PaHCl6 (P-1)
functional: r2SCAN+rVV10 shifted to the HSE06 gap
direct-transition absorption onset at α = 1 × 10⁴ cm⁻¹: 4.29 eV
calculated blueshift of the absorption onset from the bandgap: 0.20 eV
direct-transition absorption onset at α = 10 × 10⁴ cm⁻¹: 4.40 eV
direct absorption coefficient at 589 nm: 0.00 per μm
photovoltaic efficiency limit of a 0.5 μm film from direct optical transitions: 0.0 %